Computed values

With MACE-MPA-0 (machine-learned potential), we obtain for PtPd2V3 in P4/mmm, No. 123 a volume of 14.2 Å³ per atom.
With PBEsol+DMFT, we obtain for Ni12Pt3Mn in P4/mmm, No. 123 a largest lasting moment of a d shell in the paramagnet of 3.580 μB and a largest instantaneous moment of a d shell of 3.731 μB.
With HSE12, we obtain for Ni2ZrSi2 in I4/mmm, No. 139 (+2% (100) biaxial strain) a calculated band gap of 0.00 eV.
Calculations on MgHfN2 in P3m1 with r2SCAN+D3(BJ)-ATM yield a calculated smallest direct gap of 3.701 eV.
With hybrid DFT (HSE06), we obtain for CoPbS2 in P4/nmm, No. 129 (remark: doubtful: it includes the strain energy of another functional's geometry) a formation energy of -0.44 eV per atom.
With DFT-PBEsol, we obtain for CoCuAs in F-43m a lowest optical phonon at the zone centre (negative if imaginary) of 191.4 cm⁻¹.
Calculations on AlB2-type USi2 (+1% (10-10) biaxial strain) with MS-B86bl yield a density of states within about 0.2 eV of the Fermi level of 1.626 states/eV per atom, a mean Fermi velocity of 1.881 10⁵ m/s, a spin polarisation near the Fermi level of 47.38 %, a largest spin moment on one atom of 1.602 μB, an energy relative to the unstrained cell of 1.468 meV/atom and a mean in-plane stress, positive in tension of 1.632 GPa.
With PET-OMat-S (machine-learned potential), we obtain for ordered Zn0.25Cd0.75Te in Pm-3m, No. 221 a formation energy of -0.24 eV per atom.